Task: estimate the LAK on r²SCAN geometries result for an O atom (bonded to 3 Ga at 1.84 to 2.01 Å) in amorphous Ga2O3 (defect-free, quenched sample 7) (remark: such values missed their lab check; a learned potential made the glass).
Answer: C_Q (e²qQ/h) of ¹⁷O 6.34 MHz

Task: estimate the PBEsol on HSE06 geometries result for Lu at the Hf position (LuHf) in hafnium(IV) oxide (Pca2_1) (charge 0, spin 1/2, about C1 symmetry, nucleus: Lu with 7 O at 2.13 to 2.43 Å, part of the defect, 4.66 Å from the atom with the most spin) (remark: a lower, rearranged state exists; the defect's images may have set the spin's place; the electron may be partly the host's own; the isotropic part lacks core polarization).
Answer: ¹⁷⁵Lu isotropic hyperfine coupling constant A_iso -4.79 MHz and anisotropic ¹⁷⁵Lu hyperfine constant b (A∥ = a + 2b) 11.8 MHz

Q: What does harmonic transition-state theory on r²SCAN+rVV10//rev-vdW-DF2 give for the reaction CoCp2* → Co(Cp)* + (Cp)* on Co/Si-terminated CoSi(100) precovered with 20.5 Co per nm² (1.56 nm² cell) (remark: the same calculation in rev-vdW-DF2 missed its lab check on clean surfaces' barriers; the energy of spin polarization is rev-vdW-DF2's; it may split as it lands; the path may rise further; only an estimate, as no saddle converged; the slab's lower magnetic state isn't used; may be too fast, as any rise to the separated fragments isn't counted; may be off by tenths of an eV, from the treatment of spin)?
A: The log10(k_f/s⁻¹) at 200 °C is 6.9, the log10(k_f/s⁻¹) at 300 °C is 7.9 and the log10(k_f/s⁻¹) at 400 °C is 8.6.

Task: estimate the r²SCAN-D4/SMD//B3LYP-D4 result for reaction of aqueous OH⁻ with the Si(OH)3–SbH2 cluster (Sb-doped Si model) breaking the Si–Sb bond (3 additional explicit water molecules, 1 M etchant, associative mechanism) (remark: this method missed its lab check).
Answer: ΔG‡ at 25 °C (maximum rise in G from the reactants or any prior minimum) 53.3 kJ/mol and lg(k/s⁻¹) per bond from Eyring theory at 25 °C and c(etchant) = 1 mol/L 3.5

Task: estimate the ωB97M-V/C-PCM//B3LYP-D4 result for the aqueous cleavage of the Si-Si bond of SiF3-SiH2CH3 (a cluster model of carbon-doped silicon) by water (neat H₂O, associative path, 3 added explicit H₂O) (remark: this method missed its lab check).
Answer: ΔG of the reactant complex vs. separated reactants (25 °C) 22.9 kJ/mol, G_rel of the 1st TS (forming Si–O bond, 25 °C, zero at separated reactants) 25.6 kJ/mol, relative Gibbs energy of intermediate 1 (adduct, 25 °C, separated reactants = 0) 28.2 kJ/mol, ΔG_TS2 relative to the free reactants (Si-O bond forming, T = 25 °C) 47.8 kJ/mol, ΔG of the second intermediate vs. separated reactants (adduct, 25 °C) 44.3 kJ/mol and Gibbs energy of the third transition state relative to the separated reactants (Si-Si breaks and H transfer, 25 °C) 138.5 kJ/mol

Task: estimate the HSE06 ΔSCF result for a Zn atom (bonded to 3 O at 1.90 to 2.07 Å and 1 N at 2.00 Å; bonded to the added N; 1.1 Å into the amorphous InGaZnO4 from the interface) at an O vacancy with added N (charge -1; at the interface) in a stack of a-SiO2-coated a-InGaZnO4 (remark: atoms' shifts narrowly missed their lab check; one small model of the interface; includes a wider rearrangement of the stack).
Answer: XPS binding-energy shift of Zn 2p from the same atom's defect-free value -0.39 eV

Q: What does r2SCAN give for a Ga atom (bonded to 4 O; 2.54 Å from the defect) at an O vacancy (charge +2; the missing O was bonded to 2 In, 1 Ga and 1 Zn; nearest metals In at 2.1 Å, Zn at 2.3 Å, Ga at 2.5 Å, In at 2.7 Å and In at 3.4 Å) in a-In–Ga–Zn–O with cation ratio In:Ga:Zn = 4:2:3 (remark: not checked against measurements; a learned potential made the glass; without the cell's charged background, about 0.2 eV higher per unit of positive charge; with the core hole its sign may differ)?
A: The Ga 1s XPS binding energy shift (initial-state approximation) referenced to the mean of all Ga sites in the defect-free film is 0.29 eV and the initial-state Ga 1s core-level shift (CLS) from the same atom's binding energy in the pristine structure is 0.29 eV.

Q: What does r2SCAN give for Pd at the Ni position (PdNi) in Ni2Al3 intermetallic (P-3m1) (chemical potentials bounded by the elemental phases or spontaneous vacancy formation, competing compounds not considered) (remark: not checked against measurements)?
A: The defect formation energy of dissolved Pd, Ni-rich chemical potentials, bulk Pd reference is -0.21 eV and the defect formation energy of dissolved Pd, Al-rich chemical potentials, bulk Pd reference is -1.80 eV.

Task: estimate the r²SCAN on r²SCAN+rVV10 geometries result for a surface Ta atom (bonded to 10 Ta, and to 2 C and 2 O of the adsorbate; level with the adsorbate-free surface's top heavy atom; one of 2 alike) beside the adsorbed product of the step W(CO)5* → W(CO)4* + CO* (earlier: W(CO)6 dissociates at its bond to CO) on pristine Ta(110) (areal coverage of 0.81 per square nanometer) (remark: the product may have lower forms).
Answer: Bader atomic charge q(Ta) in the electronic ground state 0.76 e, Q_Bader of Ta (final state, incl. core-hole charge) 0.06 e and max–min spread in initial-state Ta 4f7/2 chemical shifts among like atoms 0.10 eV

Q: What does r2SCAN give for the B-La pair (BSi–LaHf) in zircon-type hafnium(IV) silicate (charge 0, Cs symmetry, atom: the defect's B, with 4 O as neighbours)?
A: The ω_E (stiffest axis, all other atoms clamped) is 1036 1/cm, the middle principal Einstein frequency of the atom with the rest of the lattice held fixed is 979 1/cm and the lowest principal Einstein frequency of the atom with the rest of the lattice held fixed is 520 1/cm.

Q: What does RPBE//r²SCAN+rVV10 give for the reaction H(surface) + 1/2 Br2(g) → Br(surface) + 1/2 H2(g) on Br-for-H exchanged 4H-SiC(000-1) (3.1 per nm²) starting from one H on every top C (simulation cell with a 0.98 nm² cross-section parallel to the surface) (remark: r2SCAN+rVV10 missed its lab check on metals; on the hexagonally stacked one of this polytype's two terraces)?
A: The integral reaction energy at this coverage, averaged from zero coverage is 0.38 eV.

Task: estimate the LAK on r²SCAN geometries result for a hydroxyl's H at interstitial H (charge -1; with two electrons trapped on metals) in In2O3 in the amorphous phase (remark: such values missed their lab check, which had only other elements; a learned potential made the glass; most sites may ionize in a larger cell; some sites aren't minima in HSE06; most sites include a lasting rearrangement of the glass; most sites are probably less stable than at charge +1).
Answer: absolute ²H quadrupole coupling constant C_Q, averaged over 35 sites 0.234 MHz, lowest absolute value of C_Q(²H) across 35 sites 0.134 MHz, ²H C_Q magnitude (max. of 35 sites) 0.304 MHz, standard deviation (1σ) of the magnitude of the ²H quadrupolar coupling constant C_Q over 35 sites 0.050 MHz, ²H NQCC magnitude abs(C_Q), averaged over the 4 sites where its O is bonded to 2 In 0.267 MHz and ²H NQCC magnitude abs(C_Q), averaged over the 30 sites where its O is bonded to 3 In 0.230 MHz

Q: What does r²SCAN on HSE06 geometries give for Tc at the Al position (TcAl) in wurtzite aluminium nitride (P6_3mc) (charge +2, spin 1, about C3v symmetry, nucleus: Tc with 4 N at 1.89 to 1.94 Å, part of the defect and with the most spin)?
A: The ∫(ρ↑ − ρ↓) dV over the atom's Voronoi cell is 1.423 electrons.

Task: estimate the CCSD(T)//ωB97X-D3(BJ) result for the gas-phase dissociative electron attachment e⁻ + BCl2(NC4H8) → BCl2⁻ + NC4H8 (ligand: pyrrolidino) (remark: not checked against measurements).
Answer: thermochemical reaction threshold ΔE(0 K) 4.01 eV

Q: What does PBE0-D3(BJ)/SMD//B3LYP-D4 give for the aqueous cleavage of the Si-O bond of Si(NH2)(OH)2-OSiH3 (a cluster model of silicon oxynitride) by HO2⁻ (keeping its O-O bond) (3 additional explicit water molecules, 1 M etchant, associative mechanism) (remark: this method missed its lab check)?
A: The ΔG of the reactant complex vs. separated reactants (25 °C) is -10.8 kJ/mol, the ΔG_TS1 referenced to the separate reactants (Si–O bond making and H transfer, T = 25 °C) is 39.0 kJ/mol, the relative Gibbs energy of intermediate 1 (adduct, 25 °C, separated reactants = 0) is 8.6 kJ/mol, the ΔG‡(TS2, H transfer) measured from the separated reactants at 25 °C is 18.4 kJ/mol, the ΔG of the second intermediate vs. separated reactants (adduct, 25 °C) is -1.8 kJ/mol and the TS3 free energy referenced to the free reactants (Si-O bond making, 25 °C) is 36.7 kJ/mol.

Q: What does RPBE//rev-vdW-DF2 give for the reaction SiF2CH3* → CH3* + SiF2* on Co/Si-terminated CoSi2(110) (remark: not checked against measurements)?
A: The ΔE_rxn (species adsorbed separately) is 0.36 eV.

Q: What does RPBE//rev-vdW-DF2 give for the reaction Mo(N(CH3)2)4(g) + 16 H2O(g) → Mo(s) + 8 CO2(g) + 28 H2(g) + 2 N2(g) (remark: this method missed its lab check, putting depositions too far uphill)?
A: The ZPE-uncorrected reaction energy (electronic energies only) is 8.44 eV, the free energy change of the reaction at 200 °C, 1 bar of each gas is -8.19 eV, the free energy change of the reaction at 300 °C, 1 bar of each gas is -10.57 eV and the free energy change of the reaction at 400 °C, 1 bar of each gas is -13.02 eV.

Task: estimate the PBEsol (partly with r²SCAN force constants) + T-matrix and Boltzmann transport result for Sn at the As position (SnAs) in cubic gallium monoarsenide (charge state +1, 2 unpaired electrons, free-carrier scattering neglected, defect concentration 1 × 10²⁰ cm⁻³) (remark: the same calculation in r2SCAN missed its lab check on dopants that give free carriers; the defect's scattering is probably a little low; leaves out scattering by the defect's spin or reorientation; rough, as its electronic state depends on the k-points).
Answer: suppression of the phonon thermal conductivity at 300 K 40 % and extra thermal resistivity at T = 300 K 19 m K/kW

Q: What does PBE0-D3(BJ)//ωB97X-D3(BJ) give for the pre-reactive complex for gas-phase ligand exchange between NbH2Cl3 and BH3 to form NbH3Cl2 and BH2Cl (multiplicity = 1) (remark: not checked against measurements)?
A: The ΔH_298 with respect to the isolated reactants is -181.4 kJ/mol.

Task: estimate the rev-vdW-DF2 result for Pd in place of one Ni atom 1.4 Å below the Al-terminated NiAl(100) surface (remark: this method missed its lab check on pure metals; the clean slab may be magnetic).
Answer: E_sub (Pd from Pd(s), Ni to FM Ni(s)) -0.23 eV

Q: What does LC-ωPBE-D3(BJ)/SMD//B3LYP-D4 give for the Si-O bond hydrolysis of SiH3-OH with H3PO4 assistance in aqueous medium (3 additional explicit water molecules, 1 M etchant, associative mechanism) (remark: this method missed its lab check)?
A: The ΔG of the reactant complex vs. separated reactants (25 °C) is 16.8 kJ/mol, the free energy of the adduct intermediate relative to the isolated reactants at 25 °C is 54.0 kJ/mol and the ΔG(separated reactants → product complex) at 25 °C is 19.3 kJ/mol.

Q: What does r²SCAN+rVV10 give for a loss peak (mostly the antisymmetric deformation of CH3 bonded to Si) in the infrared difference spectrum (after less before, reacting groups only, field normal to the surface, 20 cm-1 line width) of the step O-SiMe3* + Al2Me6 → O-Al2Me5* + SiMe4 (earlier: SiMe3(NMe2) binds at O-H and loses NMe2 as HNMe2) on Q³ α-cristobalite SiO2(101) surface (4.9 SiOH nm⁻²) (cell covering 1.6 square nanometres) (remark: such values missed their lab check in r2SCAN+rVV10; the product may have lower forms)?
A: The wave number (harmonic) is 1466 1/cm.

Q: What does PBEsol on rescaled r²SCAN geometries give for interstitial P in TaN (P-6m2) (P takes a site of N and pushes that atom out, under 1 bar of P2, if no compound forms) (remark: not checked against measurements; the small cell strains the interstitial, raising its energy)?
A: The log10 of the phosphorus solubility (atoms per host atom) at 100 °C is -86.9, the log10 of the phosphorus solubility (atoms per host atom) at 400 °C is -50.3 and the log10 of the phosphorus solubility (atoms per host atom) at 800 °C is -33.2.

Task: estimate the optB88-vdW on rev-vdW-DF2 geometries result for an ordered monolayer of the phosphonic acid C8H19O3P (R-PO(OH)2 → RPO3H* + ½ H2, R = octyl) on pristine Ni(111) (remark: this kind of calculation missed its lab check).
Answer: most stable coverage by energy per molecule (among 3.21, 3.85 and 4.81) 4.81 molecules/nm²

Q: What does rev-vdW-DF2 give for the band of the antisymmetric deformation of CH3 bonded to C (mixed with the umbrella of CH3 bonded to C; the lower in wavenumber of 2 such; one mode per cell) at the reacting site after the step ZnEt2 → ZnEt* + Et* on Ru(0001) with 0.25 ML of O in hcp hollows, (2×2) (cell covering 1.0 square nanometres) (remark: such values missed their lab check in r2SCAN+rVV10; the product may have lower forms)?
A: The wave number (harmonic) is 1318 1/cm.

Q: What does r²SCAN with semicore states give for an O atom (bonded to 2 Ga and 1 Zn at 1.84 to 1.94 Å) in amorphous gallium zinc oxide with an atomic Ga:Zn ratio of 1:5 (non-defective cell, melt-quench realization 7) (remark: such values missed their lab check; a learned potential made the glass)?
A: The C_Q (e²qQ/h) of ¹⁷O is 5.45 MHz.

Q: What does harmonic transition-state theory on optB88-vdW//rev-vdW-DF2 give for the reaction chd* → cyclo[CH2CHCHCHCHCH]* + H* on Cu(111) (chd: 1,3-cyclohexadiene) (remark: the same calculation in rev-vdW-DF2 missed its lab check on barriers)?
A: The log10(k_f/s⁻¹) at 200 °C is 4.9, the log10(k_f/s⁻¹) at 300 °C is 6.2, the log10(k_f/s⁻¹) at 400 °C is 7.2, the log10(k_rev/s⁻¹) at 300 °C, per site at unit coverages is 7.4 and the log10 of the reactive sticking probability at 300 °C is -3.8.

Q: What does r2SCAN give for interstitial H in the HfO2/Ge(001) interface region (0.2 Å into the amorphous HfO2 from interface 1, the upper (001) face of Ge against HfO2, bonded to 1 O at charge +1, bonded to 1 O at charge -1) (remark: one site in one model; includes a wider rearrangement of the stack; the H stays a proton, with its electrons on the stack's own atoms; its depth differs with its charge; the same calculation in HSE06 missed its lab check)?
A: The disproportionation energy U_eff for 2 D^q → D^(q+1) + D^(q−1), q = 0 is -0.28 eV.

Task: estimate the PW6B95-D3(BJ)//ωB97X-D3(BJ) result for the reaction of BBr3 with CH3C(O)OH to form BBr2OC(CH3)(O) and HBr in the gas phase.
Answer: ΔH of reaction at 298 K -26.4 kJ/mol

Task: estimate the r²SCAN+rVV10 on rev-vdW-DF2 geometries result for an ordered monolayer of the amine C4H11N (R-NH2 → RNH2*, R = butyl) on pristine Ti(0001) (remark: this kind of calculation missed its lab check; r2SCAN+rVV10's magnetism here may be an artefact; at one density or more, without spin, though the layer may be magnetic).
Answer: most stable coverage by energy per molecule (among 3.85, 4.49 and 5.39) 3.85 molecules/nm²

Q: What does r2SCAN give for an added O atom (bonded to 1 Al at 1.85 Å, 1 Hf at 2.02 Å and 2 Ti at 2.22 to 2.36 Å; 1.2 Å outside the electrode's outer plane) at interstitial O (1.2 Å outside the electrode's outer plane) in a stack of amorphous HfO2 between Ti3AlC(001) electrodes (remark: one small model of the interface; includes a wider rearrangement of the stack; the stack's own moments are left out)?
A: The net atomic charge of O from Bader analysis of the ground state is -1.50 e.

Q: What does rev-vdW-DF2 give for adsorbed SiF2N(CH3)2 on the silicon-terminated (210) surface of HfSi (indexed with b < c < a) (remark: this method missed its lab check)?
A: The E_f vs. CH4(g), NH3(g), SiH4(g), HF(g) and H2(g) is -2.63 eV.